First-principles data

MnFeAs [F-43m] was studied in r2SCAN, where its formation energy per atom equals -0.08 eV per atom. MgSiP2 [Pna21] was studied in r2SCAN+rVV10, where its formation energy per atom equals -0.51 eV per atom.